r2SCAN on HSE06 geometries run on diamond cubic Si in Fd-3m, Tc on Si's site, charge +1, spin 1, about Td symmetry (remark: not fully relaxed) finished: total net spin on silicon atoms = 0.26 electrons, total net spin on technetium atoms = 1.75 electrons